{"compound": "BaNiSn (1 1 0)", "space_group": "P213", "system": "t_film = 9.7 Å", "method": "GGA-PBEsol", "electronic density of states near the Fermi level (within about 0.2 eV) [states/eV per atom]": 0.547}
{"compound": "MnNiSe2 (10-10)", "space_group": "P-3m1", "system": "t_film = 9.4 Å", "method": "GGA-PBEsol", "electronic density of states near the Fermi level (within about 0.2 eV) [states/eV per atom]": 0.480, "electron spin polarization in an energy window around EF [%]": 24.40, "maximum site-projected spin moment [Bohr magnetons]": 3.603}
{"compound": "Hf2Co2In", "system": "(100) slab, thickness t ≈ 7 Å (ordered-cell indices)", "method": "HSEsol", "electronic density of states near the Fermi level (within about 0.2 eV) [states/eV per atom]": 0.499}
{"compound": "Ni2AlP", "space_group": "P21/c", "system": "(001) surface, 7.8 Å film", "method": "HSE", "electronic density of states near the Fermi level (within about 0.2 eV) [states/eV per atom]": 0.420}
{"compound": "YFeB", "space_group": "P4/nmm", "method": "GGA-PBEsol", "electronic density of states near the Fermi level (within about 0.2 eV) [states/eV per atom]": 0.983, "electron spin polarization in an energy window around EF [%]": -22.51, "isotropic shear modulus μ (Hill approximation) [GPa]": 47.16, "modulus of elasticity (Hill average) [GPa]": 116.3, "C11 [GPa]": 141.4, "C12 [GPa]": 34.18}
{"compound": "NiCu3", "space_group": "P4/mmm", "method": "r2SCAN+SOC", "electronic density of states near the Fermi level (within about 0.2 eV) [states/eV per atom]": 0.534}
{"compound": "MgAg2Cu (1 0 0)", "space_group": "I4/mmm", "system": "t_film = 4.0 Å", "method": "GGA-PBEsol", "remark": "doubtful", "electronic density of states near the Fermi level (within about 0.2 eV) [states/eV per atom]": 0.479}
{"compound": "LaFe2Si", "space_group": "R-3m", "method": "r2SCAN+rVV10", "electronic density of states near the Fermi level (within about 0.2 eV) [states/eV per atom]": 0.723, "⟨vF⟩ [10⁵ m/s]": 3.645, "electron spin polarization in an energy window around EF [%]": -12.01, "maximum site-projected spin moment [Bohr magnetons]": 2.154}
{"compound": "Hf5TiN5 (1 0 0)", "space_group": "C2/m", "system": "t_film = 14.1 Å", "method": "GGA-PBEsol", "electronic density of states near the Fermi level (within about 0.2 eV) [states/eV per atom]": 0.462}
{"compound": "SrRu2GeAs (1 0 0)", "space_group": "I4mm", "system": "t_film = 4.2 Å", "method": "GGA-PBEsol", "electronic density of states near the Fermi level (within about 0.2 eV) [states/eV per atom]": 1.079}
{"compound": "CuSn2 (0 0 1)", "space_group": "Pnma", "system": "t_film = 11.7 Å", "method": "SG4", "remark": "doubtful", "electronic density of states near the Fermi level (within about 0.2 eV) [states/eV per atom]": 0.522}
{"compound": "Y2Zn6Ge3 (10-10)", "space_group": "P-62m", "system": "t_film = 19.4 Å", "method": "HSE", "electronic density of states near the Fermi level (within about 0.2 eV) [states/eV per atom]": 0.238}
{"compound": "CrP2 (chromium diphosphide)", "space_group": "C2/m", "system": "(1 0 0) surface plane, t_film = 14.1 Å", "method": "GGA-PBEsol", "electronic density of states near the Fermi level (within about 0.2 eV) [states/eV per atom]": 0.406}
{"compound": "CaHgSn (10-10)", "space_group": "P63mc", "system": "t_film = 8.3 Å", "method": "r²SCAN", "electronic density of states near the Fermi level (within about 0.2 eV) [states/eV per atom]": 0.565}
{"compound": "Sc3Rh4Cu", "space_group": "R-3m", "method": "r2SCAN+SOC", "electronic density of states near the Fermi level (within about 0.2 eV) [states/eV per atom]": 0.391}
{"compound": "TiNb4Mo5 (1 1 0)", "space_group": "P4/mmm", "system": "t_film = 6.8 Å", "method": "HSE", "remark": "doubtful", "electronic density of states near the Fermi level (within about 0.2 eV) [states/eV per atom]": 0.758}
{"compound": "FePd2Zn", "system": "(110) slab, ~8 Å thick, outermost Zn replaced by Ag", "method": "vdW-DF-cx", "electronic density of states near the Fermi level (within about 0.2 eV) [states/eV per atom]": 0.654, "maximum site-projected spin moment [Bohr magnetons]": 3.183}
{"compound": "IrIn3 (1 1 0)", "space_group": "Pnma", "system": "t_film = 8.3 Å", "method": "r2SCAN+SOC", "electronic density of states near the Fermi level (within about 0.2 eV) [states/eV per atom]": 0.381}
{"compound": "Sr2PtIn6 (10-10)", "space_group": "P-3m1", "system": "t_film = 17.1 Å", "method": "GGA-PBEsol", "remark": "doubtful", "electronic density of states near the Fermi level (within about 0.2 eV) [states/eV per atom]": 0.554}
{"compound": "Pd5S2 (0 0 1)", "space_group": "C2/c", "system": "t_film = 13.4 Å", "method": "N12", "electronic density of states near the Fermi level (within about 0.2 eV) [states/eV per atom]": 0.484}
{"compound": "L10 FeNi", "space_group": "P4/mmm", "system": "(110) surface, 10.5 Å film", "method": "vdW-DF", "electronic density of states near the Fermi level (within about 0.2 eV) [states/eV per atom]": 0.885, "maximum site-projected spin moment [Bohr magnetons]": 2.917}
{"compound": "Y4IrAg3 (1 1 0)", "space_group": "P4/mmm", "system": "t_film = 4.9 Å", "method": "r2SCAN+rVV10", "electronic density of states near the Fermi level (within about 0.2 eV) [states/eV per atom]": 0.773}
{"compound": "CaAu2GaGe (1 0 0)", "space_group": "P4/nmm", "system": "t_film = 8.6 Å", "method": "v2-sregTM", "remark": "doubtful", "electronic density of states near the Fermi level (within about 0.2 eV) [states/eV per atom]": 0.486}
{"compound": "RhAl3 (0001)", "space_group": "P63/mmc", "system": "t_film = 7.7 Å", "method": "rev-vdW-DF2", "electronic density of states near the Fermi level (within about 0.2 eV) [states/eV per atom]": 0.592}
{"compound": "Pd2Au5Ag2", "space_group": "C2/m", "method": "SCAN+rVV10", "electronic density of states near the Fermi level (within about 0.2 eV) [states/eV per atom]": 0.315}
{"compound": "TaNbWRu (1 1 0)", "space_group": "F-43m", "system": "t_film = 9.0 Å", "method": "TASK", "electronic density of states near the Fermi level (within about 0.2 eV) [states/eV per atom]": 0.658}
{"compound": "Hf5PtZn4 (1 0 1)", "space_group": "P4/mmm", "system": "t_film = 6.5 Å", "method": "LDA", "electronic density of states near the Fermi level (within about 0.2 eV) [states/eV per atom]": 1.013}
{"compound": "CaRuCoSi2 (1 0 0)", "space_group": "I-4m2", "system": "t_film = 10.0 Å", "method": "r²SCAN", "electronic density of states near the Fermi level (within about 0.2 eV) [states/eV per atom]": 0.572}
{"compound": "Sc6As2S (1 1 0)", "space_group": "C2/m", "system": "t_film = 3.5 Å", "method": "GGA-PBEsol", "electronic density of states near the Fermi level (within about 0.2 eV) [states/eV per atom]": 1.477}
{"compound": "PdNiGe (10-10)", "space_group": "P-62m", "system": "t_film = 5.4 Å", "method": "HSE12s", "electronic density of states near the Fermi level (within about 0.2 eV) [states/eV per atom]": 0.304}
{"compound": "Sc3Rh (0 1 0)", "space_group": "Pnma", "system": "t_film = 12.6 Å", "method": "r²SCAN", "electronic density of states near the Fermi level (within about 0.2 eV) [states/eV per atom]": 1.190}
{"compound": "RuCo2Al", "system": "(110) slab, film thickness ~8 Å", "method": "r²SCAN", "electronic density of states near the Fermi level (within about 0.2 eV) [states/eV per atom]": 0.584, "electron spin polarization in an energy window around EF [%]": -25.23, "maximum site-projected spin moment [Bohr magnetons]": 1.630}